When the (10-10) surface of NiAs-type CrSe [P63/mmc] (13.1 Å film) is calculated with DFT (PBE) (remark: not the ground state), the surface energy γ is 0.48 J/m².